DFT results

r2SCAN + a Boltzmann size-effect model run on AlTiCu2 (Fm-3m), (110)-oriented single crystal, current direction [1-10], completely diffuse boundary scattering at the surfaces (remark: not checked against measurements; its bulk resistivity comes from a calculation that missed its lab check) finished: ρ_film (5 nm, 295 K) = 28.5 uOhm cm, ρ_film (10 nm, 295 K) = 21.9 uOhm cm, ρ_film (20 nm, 295 K) = 18.4 uOhm cm
r2SCAN + a Boltzmann size-effect model run on beta1-ZnNi, (100)-oriented single crystal, current direction [010], completely diffuse boundary scattering at the surfaces (remark: not checked against measurements; its bulk resistivity comes from a calculation that missed its lab check) finished: ρ_film (5 nm, 295 K) = 23.4 uOhm cm, ρ_film (10 nm, 295 K) = 14.5 uOhm cm, ρ_film (20 nm, 295 K) = 9.66 uOhm cm
PBEsol + a Boltzmann size-effect model run on PbPt (P63/mmc), no grain boundaries, completely diffuse surface scattering, orientation average (remark: not checked against measurements; its bulk resistivity comes from a calculation that missed its lab check) finished: ρ_film (5 nm, 295 K) = 29.3 uOhm cm, ρ_film (10 nm, 295 K) = 23.4 uOhm cm, ρ_film (20 nm, 295 K) = 20.4 uOhm cm, ρ_film (50 nm, 295 K) = 18.6 uOhm cm
r2SCAN + a Boltzmann size-effect model run on MAX-phase GaV2C, (10-10) single crystal, in-plane transport perpendicular to [-12-10], fully diffuse surface scattering (p = 0) (remark: not checked against measurements; its bulk resistivity comes from a calculation that missed its lab check) finished: ρ_film (5 nm, 295 K) = 62.1 uOhm cm, ρ_film (10 nm, 295 K) = 52.3 uOhm cm, ρ_film (20 nm, 295 K) = 47.1 uOhm cm
r2SCAN + a Boltzmann size-effect model run on MnP-type PdSi (Pnma), (010)-oriented single crystal, current direction [100], completely diffuse boundary scattering at the surfaces (remark: not checked against measurements; its bulk resistivity comes from a calculation that missed its lab check) finished: ρ_film (5 nm, 295 K) = 20.4 uOhm cm, ρ_film (10 nm, 295 K) = 16.4 uOhm cm, ρ_film (20 nm, 295 K) = 14.2 uOhm cm
r2SCAN + a Boltzmann size-effect model run on InAgLi2 (F-43m), (001) single crystal, in-plane transport perpendicular to [110], fully diffuse surface scattering (p = 0) (remark: not checked against measurements; its bulk resistivity comes from a calculation that missed its lab check) finished: ρ_film (5 nm, 295 K) = 17.6 uOhm cm, ρ_film (10 nm, 295 K) = 13.0 uOhm cm, ρ_film (20 nm, 295 K) = 10.4 uOhm cm
r2SCAN + a Boltzmann size-effect model run on Al3Ni (Pnma), (011) top surface, current in that plane and perpendicular to [100], single crystal with fully diffuse surfaces (remark: not checked against measurements; its bulk resistivity comes from a calculation that missed its lab check) finished: ρ_film (5 nm, 295 K) = 24.3 uOhm cm, ρ_film (10 nm, 295 K) = 19.0 uOhm cm, ρ_film (20 nm, 295 K) = 16.0 uOhm cm
RPBE + a Boltzmann size-effect model run on Al2Zn2Ca (I4/mmm), no grain boundaries, completely diffuse surface scattering, orientation average (remark: not checked against measurements; its bulk resistivity comes from a calculation that missed its lab check) finished: ρ_film (5 nm, 295 K) = 21.2 uOhm cm, ρ_film (10 nm, 295 K) = 15.7 uOhm cm, ρ_film (20 nm, 295 K) = 12.7 uOhm cm, ρ_film (50 nm, 295 K) = 10.9 uOhm cm
r2SCAN + a Boltzmann size-effect model run on ScGe (Cmcm), (010)-oriented single crystal, current direction [001], completely diffuse boundary scattering at the surfaces (remark: not checked against measurements; its bulk resistivity comes from a calculation that missed its lab check) finished: ρ_film (5 nm, 295 K) = 16.8 uOhm cm, ρ_film (10 nm, 295 K) = 13.9 uOhm cm, ρ_film (20 nm, 295 K) = 12.4 uOhm cm
PBEsol + a Boltzmann size-effect model run on CsCl-type PbLi, (111) single crystal, in-plane transport perpendicular to [10-1], fully diffuse surface scattering (p = 0) (remark: not checked against measurements; its bulk resistivity comes from a calculation that missed its lab check; the phonons aren't converged; the lattice has imaginary phonons at 295 K in one or more functionals) finished: ρ_film (5 nm, 295 K) = 25.7 uOhm cm, ρ_film (10 nm, 295 K) = 18.6 uOhm cm, ρ_film (20 nm, 295 K) = 15.3 uOhm cm
r2SCAN + a Boltzmann size-effect model run on o-RuScSi, (111)-oriented single crystal, current direction [1-10], completely diffuse boundary scattering at the surfaces (remark: not checked against measurements; its bulk resistivity comes from a calculation that missed its lab check) finished: ρ_film (5 nm, 295 K) = 132 uOhm cm, ρ_film (10 nm, 295 K) = 119 uOhm cm, ρ_film (20 nm, 295 K) = 113 uOhm cm
r2SCAN + a Boltzmann size-effect model run on CuAu-type BiLi, (100)-oriented single crystal, current direction [010], completely diffuse boundary scattering at the surfaces (remark: not checked against measurements; its bulk resistivity comes from a calculation that missed its lab check) finished: ρ_film (5 nm, 295 K) = 14.2 uOhm cm, ρ_film (10 nm, 295 K) = 11.9 uOhm cm, ρ_film (20 nm, 295 K) = 10.8 uOhm cm
r2SCAN + a Boltzmann size-effect model run on ZnNi2Ge (Fm-3m), (111)-oriented single crystal, current direction [10-1], completely diffuse boundary scattering at the surfaces (remark: not checked against measurements; its bulk resistivity comes from a calculation that missed its lab check) finished: ρ_film (5 nm, 295 K) = 21.8 uOhm cm, ρ_film (10 nm, 295 K) = 18.0 uOhm cm, ρ_film (20 nm, 295 K) = 16.0 uOhm cm
r2SCAN + a Boltzmann size-effect model run on α-YAl3, (0001) single crystal, in-plane transport perpendicular to [11-20], fully diffuse surface scattering (p = 0) (remark: not checked against measurements; its bulk resistivity comes from a calculation that missed its lab check) finished: ρ_film (5 nm, 295 K) = 53.0 uOhm cm, ρ_film (10 nm, 295 K) = 37.9 uOhm cm, ρ_film (20 nm, 295 K) = 29.9 uOhm cm
r2SCAN + a Boltzmann size-effect model run on L10 ZnPt, (001) single crystal, in-plane transport perpendicular to [100], fully diffuse surface scattering (p = 0) (remark: not checked against measurements; its bulk resistivity comes from a calculation that missed its lab check) finished: ρ_film (5 nm, 295 K) = 20.1 uOhm cm, ρ_film (10 nm, 295 K) = 12.6 uOhm cm, ρ_film (20 nm, 295 K) = 8.27 uOhm cm
r2SCAN + a Boltzmann size-effect model run on Ni4YSi (Cmmm), (101) surface on top, current in-plane and orthogonal to [10-1], single-crystal, purely diffuse surfaces, a the shorter of the a and b axes (remark: not checked against measurements; its bulk resistivity comes from a calculation that missed its lab check) finished: ρ_film (5 nm, 295 K) = 20.1 uOhm cm, ρ_film (10 nm, 295 K) = 15.9 uOhm cm, ρ_film (20 nm, 295 K) = 13.7 uOhm cm
r2SCAN + a Boltzmann size-effect model run on CsCl-type LuPd (Pm-3m), (001) top surface, current in that plane and perpendicular to [100], single crystal with fully diffuse surfaces (remark: not checked against measurements; its bulk resistivity comes from a calculation that missed its lab check) finished: ρ_film (5 nm, 295 K) = 12.1 uOhm cm, ρ_film (10 nm, 295 K) = 10.1 uOhm cm, ρ_film (20 nm, 295 K) = 8.97 uOhm cm
r2SCAN + a Boltzmann size-effect model run on AlAu (P21/m), (101) single crystal, in-plane transport perpendicular to [010], fully diffuse surface scattering (p = 0) (remark: not checked against measurements; its bulk resistivity comes from a calculation that missed its lab check) finished: ρ_film (5 nm, 295 K) = 32.5 uOhm cm, ρ_film (10 nm, 295 K) = 23.1 uOhm cm, ρ_film (20 nm, 295 K) = 17.8 uOhm cm
r2SCAN + a Boltzmann size-effect model run on B2 AlIr, (111) single crystal, in-plane transport perpendicular to [10-1], fully diffuse surface scattering (p = 0) (remark: not checked against measurements; its bulk resistivity comes from a calculation that missed its lab check) finished: ρ_film (5 nm, 295 K) = 25.8 uOhm cm, ρ_film (10 nm, 295 K) = 16.4 uOhm cm, ρ_film (20 nm, 295 K) = 10.8 uOhm cm
RPBE + a Boltzmann size-effect model run on CaCu5-type Cu5Sr, no grain boundaries, completely diffuse surface scattering, orientation average (remark: not checked against measurements; its bulk resistivity comes from a calculation that missed its lab check) finished: ρ_film (5 nm, 295 K) = 23.5 uOhm cm, ρ_film (10 nm, 295 K) = 17.3 uOhm cm, ρ_film (20 nm, 295 K) = 13.9 uOhm cm, ρ_film (50 nm, 295 K) = 11.8 uOhm cm
r2SCAN + a Boltzmann size-effect model run on RhMg2 (I4/mmm), (110)-oriented single crystal, current direction [1-10], completely diffuse boundary scattering at the surfaces (remark: not checked against measurements; its bulk resistivity comes from a calculation that missed its lab check) finished: ρ_film (5 nm, 295 K) = 14.0 uOhm cm, ρ_film (10 nm, 295 K) = 10.8 uOhm cm, ρ_film (20 nm, 295 K) = 8.91 uOhm cm
r2SCAN + a Boltzmann size-effect model run on hexagonal Laves phase Be2Re, (10-10)-oriented single crystal, current direction [-12-10], completely diffuse boundary scattering at the surfaces (remark: not checked against measurements; its bulk resistivity comes from a calculation that missed its lab check) finished: ρ_film (5 nm, 295 K) = 27.8 uOhm cm, ρ_film (10 nm, 295 K) = 22.5 uOhm cm, ρ_film (20 nm, 295 K) = 19.7 uOhm cm
r2SCAN + a Boltzmann size-effect model run on MgCuAl2 (Cmcm), no grain boundaries, completely diffuse surface scattering, orientation average (remark: not checked against measurements; its bulk resistivity comes from a calculation that missed its lab check) finished: ρ_film (5 nm, 295 K) = 18.2 uOhm cm, ρ_film (10 nm, 295 K) = 12.7 uOhm cm, ρ_film (20 nm, 295 K) = 9.67 uOhm cm, ρ_film (50 nm, 295 K) = 7.70 uOhm cm
r2SCAN + a Boltzmann size-effect model run on Ni4YB (P6/mmm), (10-10) single crystal, in-plane transport perpendicular to [-12-10], fully diffuse surface scattering (p = 0) (remark: not checked against measurements; its bulk resistivity comes from a calculation that missed its lab check) finished: ρ_film (5 nm, 295 K) = 13.9 uOhm cm, ρ_film (10 nm, 295 K) = 11.8 uOhm cm, ρ_film (20 nm, 295 K) = 10.8 uOhm cm
r2SCAN + a Boltzmann size-effect model run on theta-Al2Cu, (100) single crystal, in-plane transport perpendicular to [001], fully diffuse surface scattering (p = 0) (remark: not checked against measurements; its bulk resistivity comes from a calculation that missed its lab check) finished: ρ_film (5 nm, 295 K) = 13.2 uOhm cm, ρ_film (10 nm, 295 K) = 9.67 uOhm cm, ρ_film (20 nm, 295 K) = 7.64 uOhm cm
r2SCAN + a Boltzmann size-effect model run on CuMg2 (Fddd), orientation-averaged, single crystal, fully diffuse surfaces, a < b < c (remark: not checked against measurements; its bulk resistivity comes from a calculation that missed its lab check) finished: ρ_film (5 nm, 295 K) = 19.2 uOhm cm, ρ_film (10 nm, 295 K) = 13.3 uOhm cm, ρ_film (20 nm, 295 K) = 9.96 uOhm cm, ρ_film (50 nm, 295 K) = 7.79 uOhm cm
PBEsol + a Boltzmann size-effect model run on Nb2AlC MAX phase (P63/mmc), averaged over orientations, single crystal with fully diffuse surfaces (remark: not checked against measurements; its bulk resistivity comes from a calculation that missed its lab check) finished: ρ_film (5 nm, 295 K) = 46.7 uOhm cm, ρ_film (10 nm, 295 K) = 36.3 uOhm cm, ρ_film (20 nm, 295 K) = 30.8 uOhm cm, ρ_film (50 nm, 295 K) = 27.5 uOhm cm
r2SCAN + a Boltzmann size-effect model run on RhSi (Pnma), (111) top surface, current along [1-10], single crystal with fully diffuse surfaces (remark: not checked against measurements; its bulk resistivity comes from a calculation that missed its lab check) finished: ρ_film (5 nm, 295 K) = 327 uOhm cm, ρ_film (10 nm, 295 K) = 260 uOhm cm, ρ_film (20 nm, 295 K) = 225 uOhm cm
PBEsol + a Boltzmann size-effect model run on LuPdAl (P-62m), (10-10) top surface, current along [0001], single crystal with fully diffuse surfaces (remark: not checked against measurements; its bulk resistivity comes from a calculation that missed its lab check; the lattice has imaginary phonons at 295 K in one or more functionals) finished: ρ_film (5 nm, 295 K) = 19.6 uOhm cm, ρ_film (10 nm, 295 K) = 18.1 uOhm cm, ρ_film (20 nm, 295 K) = 17.3 uOhm cm
RPBE + a Boltzmann size-effect model run on rock salt LuS (Fm-3m), no grain boundaries, completely diffuse surface scattering, orientation average (remark: not checked against measurements; its bulk resistivity comes from a calculation that missed its lab check; the phonons aren't converged) finished: ρ_film (5 nm, 295 K) = 44.0 uOhm cm, ρ_film (10 nm, 295 K) = 39.0 uOhm cm, ρ_film (20 nm, 295 K) = 36.7 uOhm cm, ρ_film (50 nm, 295 K) = 35.4 uOhm cm
RPBE + a Boltzmann size-effect model run on Al2IrLi (Fm-3m), no grain boundaries, completely diffuse surface scattering, orientation average (remark: not checked against measurements; its bulk resistivity comes from a calculation that missed its lab check) finished: ρ_film (5 nm, 295 K) = 18.9 uOhm cm, ρ_film (10 nm, 295 K) = 14.7 uOhm cm, ρ_film (20 nm, 295 K) = 12.5 uOhm cm, ρ_film (50 nm, 295 K) = 11.2 uOhm cm
r2SCAN + a Boltzmann size-effect model run on A15 Mo3Si, no grain boundaries, completely diffuse surface scattering, orientation average (remark: not checked against measurements; its bulk resistivity comes from a calculation that missed its lab check) finished: ρ_film (5 nm, 295 K) = 22.0 uOhm cm, ρ_film (10 nm, 295 K) = 17.5 uOhm cm, ρ_film (20 nm, 295 K) = 15.1 uOhm cm, ρ_film (50 nm, 295 K) = 13.8 uOhm cm